1. MgSn₃S₂Se₂ in R3̄m: PET-OMAD-S (machine-learned potential) VRH shear modulus G 22.94 GPa, Hill Young's modulus EH 60.71 GPa, elastic tensor component C11 80.80 GPa, elastic tensor component C12 34.23 GPa, elastic tensor component C13 51.31 GPa, elastic tensor component C33 85.60 GPa
2. Sr₂Ca₄TeSe₂S₃ in C2: PET-MAD-S 1.6 (machine-learned potential) VRH shear modulus G 33.01 GPa, Hill Young's modulus EH 81.11 GPa, maximum zone-centre vibrational frequency of the computational cell 251.1 cm^-1, mixing energy relative to Sr₂Ca₄TeSe₅ and Sr₂Ca₄TeS₅ in the C2 structure 5.983 meV atom⁻¹, νH 0.229, longitudinal wave speed cL in a polycrystal 5.066 km/s
3. ScInO₃ in R3̄: PBEsol VRH shear modulus G 72.28 GPa, Hill Young's modulus EH 190.8 GPa, elastic tensor component C11 300.7 GPa, elastic tensor component C12 156.5 GPa, elastic tensor component C13 116.7 GPa
4. ordered Zn₀.₂₅Hg₀.₇₅Se in Cm: Stillinger-Weber (force field) VRH shear modulus G 21.07 GPa, Hill Young's modulus EH 56.12 GPa, maximum zone-centre vibrational frequency of the computational cell 299.7 cm^-1, mixing energy relative to ZnSe and HgSe in the P63mc structure 12.55 meV atom⁻¹, νH 0.332, longitudinal wave speed cL in a polycrystal 3.310 km/s
5. La₂Ni₄ZnGe₃ in P4̄m2: MACE-MPA-0 (machine-learned potential) VRH shear modulus G 37.00 GPa, Hill Young's modulus EH 97.81 GPa, elastic tensor component C11 150.4 GPa, elastic tensor component C12 41.98 GPa, elastic tensor component C13 77.27 GPa, elastic tensor component C33 132.3 GPa
6. AlInV2O8 in C2/m: PET-OMAD-S (machine-learned potential) VRH shear modulus G 51.64 GPa, Hill Young's modulus EH 130.9 GPa, maximum zone-centre vibrational frequency of the computational cell 948.1 cm^-1, mixing energy relative to InVO₄ and AlVO₄ in the Cmcm structure -0.935 meV atom⁻¹, νH 0.268, longitudinal wave speed cL in a polycrystal 6.200 km/s
7. SrB2Se4 in Cccm: PET-OMAD-S+D3(BJ) (machine-learned potential) VRH shear modulus G 26.03 GPa, Hill Young's modulus EH 64.61 GPa, νH 0.241, longitudinal wave speed cL in a polycrystal 3.963 km/s, vt (polycrystal) 2.316 km/s, Debye temperature ΘD from the average sound velocity 278.1 K
8. YScZr in P3m1: SevenNet-l3i5 (machine-learned potential) VRH shear modulus G 21.50 GPa, Hill Young's modulus EH 57.99 GPa, elastic tensor component C11 102.2 GPa, elastic tensor component C12 50.19 GPa, elastic tensor component C13 40.92 GPa, elastic tensor component C33 106.7 GPa
9. VRh in Pm3̄m: HSE06 (remark: doubtful: the cell is unstable against strain in DFT) VRH shear modulus G 84.93 GPa, Hill Young's modulus EH 221.2 GPa, elastic tensor component C11 300.2 GPa, elastic tensor component C12 129.7 GPa, elastic tensor component C44 84.72 GPa, νH 0.302
10. K₂TaBiO₆ in Fm3̄m: SevenNet-l3i5+D3(BJ) (machine-learned potential) VRH shear modulus G 90.36 GPa, Hill Young's modulus EH 223.9 GPa, νH 0.239, longitudinal wave speed cL in a polycrystal 6.227 km/s, vt (polycrystal) 3.648 km/s, Debye temperature ΘD from the average sound velocity 502.1 K
11. NiCuAg₃ in Cm: PET-OMat-S (machine-learned potential) VRH shear modulus G 18.67 GPa, Hill Young's modulus EH 52.93 GPa, maximum zone-centre vibrational frequency of the computational cell 189.4 cm^-1, mixing energy relative to NiCu₄ and NiAg₄ in the I4/m structure 53.18 meV atom⁻¹, νH 0.418, longitudinal wave speed cL in a polycrystal 3.679 km/s
12. K₂Li₂SnTe₄ in Fmm2: MACE-MPA-0+D3(BJ) (machine-learned potential) VRH shear modulus G 12.26 GPa, Hill Young's modulus EH 30.75 GPa, νH 0.254, longitudinal wave speed cL in a polycrystal 2.937 km/s, vt (polycrystal) 1.686 km/s, Debye temperature ΘD from the average sound velocity 177.8 K
13. KNaS2O5 in P21/m: PBEsol VRH shear modulus G 5.42 GPa, Hill Young's modulus EH 14.44 GPa, maximum zone-centre vibrational frequency of the computational cell 1212 cm^-1, νH 0.332, longitudinal wave speed cL in a polycrystal 3.203 km/s, vt (polycrystal) 1.608 km/s
14. Al₃Bi₂SbO₆ in C2/m: MACE-MPA-0 (machine-learned potential) VRH shear modulus G 57.27 GPa, Hill Young's modulus EH 153.3 GPa, maximum zone-centre vibrational frequency of the computational cell 583.0 cm^-1, mixing energy relative to AlBiO₂ and AlSbO₂ in the C2/m structure 0.204 meV atom⁻¹, νH 0.338, longitudinal wave speed cL in a polycrystal 5.696 km/s
15. ordered CdS₀.₂₅Te₀.₆₂₅Se₀.₁₂₅ in P1: SevenNet-l3i5 (machine-learned potential) VRH shear modulus G 12.55 GPa, Hill Young's modulus EH 33.94 GPa, maximum zone-centre vibrational frequency of the computational cell 238.5 cm^-1, mixing energy relative to Cd₄SSe₃ and Cd₄STe₃ in the Pmn21 structure 3.809 meV atom⁻¹, νH 0.352, longitudinal wave speed cL in a polycrystal 3.219 km/s
16. NbNi₂In in P4/mmm: SevenNet-0 (machine-learned potential) VRH shear modulus G 31.53 GPa, Hill Young's modulus EH 89.65 GPa, elastic tensor component C11 207.4 GPa, elastic tensor component C12 184.4 GPa, elastic tensor component C13 159.6 GPa, elastic tensor component C33 310.4 GPa
17. CsAlTe₂ in C2/c: PET-OMat-S (machine-learned potential) VRH shear modulus G 4.31 GPa, Hill Young's modulus EH 11.23 GPa, maximum zone-centre vibrational frequency of the computational cell 349.8 cm^-1, νH 0.301, longitudinal wave speed cL in a polycrystal 1.963 km/s, vt (polycrystal) 1.046 km/s
18. ordered GeS₀.₄Se₀.₄Te₀.₂ in R3m: PET-MAD-S 1.6 (machine-learned potential) VRH shear modulus G 21.94 GPa, Hill Young's modulus EH 53.45 GPa, elastic tensor component C11 84.40 GPa, elastic tensor component C12 24.89 GPa, elastic tensor component C13 23.62 GPa, elastic tensor component C33 25.67 GPa
19. CaZn₃Al in I4mm: PET-OMat-S (machine-learned potential) VRH shear modulus G 17.92 GPa, Hill Young's modulus EH 48.32 GPa, elastic tensor component C11 77.14 GPa, elastic tensor component C12 34.71 GPa, elastic tensor component C13 44.41 GPa, elastic tensor component C33 76.34 GPa
20. RaCd2Sb2 in P-3m1: PET-MAD-S 1.6 (machine-learned potential) VRH shear modulus G 16.83 GPa, Hill Young's modulus EH 44.29 GPa, elastic tensor component C11 70.48 GPa, elastic tensor component C12 21.28 GPa, elastic tensor component C13 23.93 GPa, elastic tensor component C33 82.43 GPa
21. Cs2OsO2Br4 in C2/m: SevenNet-l3i5+D3(BJ) (machine-learned potential) VRH shear modulus G 4.13 GPa, Hill Young's modulus EH 11.18 GPa, νH 0.355, longitudinal wave speed cL in a polycrystal 1.964 km/s, vt (polycrystal) 0.932 km/s, Debye temperature ΘD from the average sound velocity 98.97 K
22. Nb6RhAu in Pm-3: SevenNet-l3i5 (machine-learned potential) VRH shear modulus G 44.57 GPa, Hill Young's modulus EH 124.4 GPa, elastic tensor component C11 292.0 GPa, elastic tensor component C12 152.7 GPa, elastic tensor component C44 32.79 GPa, νH 0.396
23. ordered MgSe₀.₅Te₀.₅ in P4/mmm: PET-OMat-S (machine-learned potential) VRH shear modulus G 35.39 GPa, Hill Young's modulus EH 87.44 GPa, elastic tensor component C11 103.5 GPa, elastic tensor component C12 31.45 GPa, elastic tensor component C13 29.64 GPa, elastic tensor component C33 107.3 GPa
24. CaZnPb₂As₄ in I4̄: PET-OMat-S (machine-learned potential) VRH shear modulus G 9.98 GPa, Hill Young's modulus EH 27.62 GPa, elastic tensor component C11 47.27 GPa, elastic tensor component C12 35.98 GPa, elastic tensor component C13 34.56 GPa, elastic tensor component C33 51.74 GPa